DFT results

CaZn₁₇Zr in R3m, #160 | r2SCAN | absorption cross section per unit volume of a small sphere in water from 400 to 700 nm: 9.0 μm²/μm³ | absorption cross section per unit volume of a small sphere in water from 700 to 1350 nm: 4.0 μm²/μm³
In₃Sc₂Se₆Tm in C2/m, #12 | HSE06 (remark: 4f levels left out) | theoretical VBM–CBM gap: 0.66 eV